First-principles data

According to r²SCAN, CsK3Ta3BiO12 [R-3m] has a density of 7.375 g/cm³, a mean distance to the nearest neighbour of 2.169 Å, a lattice constant a of 11.52 Å, a lattice constant c of 7.012 Å, a mean distance from K to its 12 nearest neighbours of 2.862 Å and a mean distance from Cs to its 12 nearest neighbours of 2.915 Å.

According to r²SCAN, Li2ScSbS4 [P2/m] has a volume of 19.3 Å³ per atom.

At the HSE06 level, the (010) facet of monoclinic Hf2 S3 [C2/m] (t_film = 5.3 Å) (remark: doubtful: it includes the strain energy of another functional's geometry) shows a surface energy of 0.62 J/m².

At the BEEF-vdW level, Na4LiI5 [Immm] (remark: doubtful: it includes the strain energy of another functional's geometry) shows an energy of formation of -1.44 eV per atom.

According to MS-PBEl, monoclinic Hg1 K2 Te2 [C2/m] has a computed smallest direct gap of 2.049 eV.

At the PET-MAD-S 1.6 (machine-learned potential) level, the (11-20) facet of rhombohedral Be1 P2 Rb4 [R-3m] (t_film = 11.5 Å) shows a surface energy of 0.32 J/m².

At the EV93 level, tetragonal Al12 Ga1 Zn3 [P4/mmm] shows a density of states within about 0.4 eV of the Fermi level of 0.387 states/eV per atom.

At the r²SCAN level, cubic Ba1 F6 Ti1 [Fm-3m] shows a computed band gap of 5.51 eV.

At the TASK level, rhombohedral Bi2 Se2 Te1 [R3m] shows a mean electron mass of 0.19 electron masses.

According to HISS, a 2D sheet of rhombohedral Cl1 H2 La1 [R-3m] (1-layer slab) has an ionization potential of 7.01 eV.

According to r2SCAN+D3(BJ)-ATM, Ag replacing Mg in tetragonal In6 Mg1 Zr1 [P4/mmm] (1 in every 4 substituted) has a substitution energy of 0.61 eV.

At the HSE06 level, tetragonal Ba1 Pt1 Si3 [I4mm] shows a density of states within about 0.4 eV of the Fermi level of 0.282 states/eV per atom.

At the TM level, Cu2SnBr6 [R-3] shows a computed smallest direct gap of 0.530 eV.

At the r²SCAN level, the (010) facet of orthorhombic Al1 Ca1 Pt1 [Pbcm] (t_film = 3.8 Å) (remark: doubtful) shows a work function of 3.29 eV.

At the TASK level, a neutral Zn vacancy (site 1 of 4) in trigonal Cd1 Mg3 O8 Zn4 [P3m1] (48 atoms/cell) (remark: doubtful: the moment doesn't fit the electron count, so bands are partly filled on this k-mesh) shows a computed widest gap near the Fermi level of 1.400 eV and a computed gap between filled and empty levels of 0.000 eV.

At the PBEsol level, a neutral Pt vacancy (12-fold site) in monoclinic P1 Pt3 Y1 [Pm] (30 atoms/cell) shows a density of states within about 0.4 eV of the Fermi level of 0.494 states/eV per atom.

At the PBEsol level, tetragonal Al1 Fe2 Ga8 In1 [I4/m] shows a volume of 16.3 Å³ per atom.

According to r²SCAN, neutral interstitial O in tetragonal Pt2 Sc1 Sr1 Zn1 [I-4m2] (25 atoms/cell) has a largest shift of a host atom of 0.227 Å.

At the MS-PBEl level, orthorhombic B4 La2 Rh5 [Fmmm] (remark: doubtful: it includes the strain energy of another functional's geometry) shows an energy of formation of -0.71 eV per atom.

At the r2SCAN+D3(BJ) level, monoclinic Mo1 S5 Se1 Ta2 [Cm] shows a volume of 19.2 Å³ per atom.

According to PBEsol+DMFT, La replacing Ba (9-fold site) in trigonal Ba3 Mn1 O6 Sb2 [P-3] (1 in every 9 substituted) has a largest lasting moment of a d shell in the paramagnet of 4.757 μB and a largest instantaneous moment of a d shell of 4.783 μB.

At the r2SCAN+D3(BJ)-ATM level, neutral interstitial N in orthorhombic Au12 Cu1 In3 [Amm2] (32 atoms/cell) shows a density of states within about 0.4 eV of the Fermi level of 0.289 states/eV per atom.

According to r²SCAN, the (110) facet of tetragonal Al2 Co1 Ir1 [P4/mmm] (t_film = 4.1 Å) (remark: doubtful) has a net moment of 0.36 μB per atom.

According to r²SCAN, the (100) facet of tetragonal Ge2 Ta3 [P4/mbm] (t_film = 6.8 Å) has a mean distance to the nearest neighbour of 2.619 Å, a distance between the film's outermost nuclei of 5.528 Å and a shortest distance between two atoms of 2.588 Å.

At the optB88-vdW level, a neutral Ge vacancy in monoclinic Ca2 Ge1 Se4 Sn1 [P2/m] (32-atom cell, chemical potentials of the pure elements) shows a defect formation energy of 1.68 eV.

At the r²SCAN level, Ge replacing Nb in ferroelectric LiNbO3 (1 in every 8 substituted) shows a substitution energy of 6.91 eV.

According to MACE-MPA-0 (machine-learned potential), a neutral H interstitial in Zr4AuSnC2 [P-6m2] (32-atom cell, from the pure elements) has a defect formation energy of 0.11 eV.

According to PBEsol, MgCdHf2Ti2O10 [Cm] has an energy of formation of -3.02 eV per atom.

At the r²SCAN level, a neutral Al vacancy (next to 3 As and 3 P) in GaAl6P3As4 [P-1] (28-atom cell) shows a mean outward shift of the defect site's first shell of neighbours of 0.111 Å and a largest shift of a host atom of 0.233 Å.

At the PBEsol+DMFT level, cubic Mg1 Rh2 Si1 [Fm-3m] shows a largest lasting moment of a d shell in the paramagnet of 0.023 μB, a largest instantaneous moment of a d shell of 1.091 μB and a mass enhancement of the quasiparticles of 1.078.

At the HSE06 level, monoclinic Au1 S3 Sr1 Y1 [P2_1/m] shows a volume of 23.5 Å³ per atom.

According to r²SCAN, As replacing Si in hexagonal Al2 Ca1 Si2 [P6_3/mmc] (1 in every 12 substituted) has a density of states within about 0.4 eV of the Fermi level of 0.143 states/eV per atom.